Cs₂Hf(BO₃)₂ (R-3m) by r2SCAN+rVV10 => min ω_opt(Γ) 80 cm-1, highest Γ-point phonon frequency including LO–TO splitting 1344 cm-1